bixbyite In2O3 (Ia-3), Sn on In's site next to interstitial O, charge 0, spin 1/2, on the In site with 6 O at a mean 2.19 Å, about C1 symmetry, nucleus: In with 6 O at 2.11 to 2.22 Å, 2.11 Å from the atom with the most spin
functional: PBEsol on HSE06 geometries
remark: this charge is never the stable one
quadrupole coupling eQVzz/h of ¹¹⁵In: 188 MHz
net spin on the atom (in its Voronoi cell): -0.004 electrons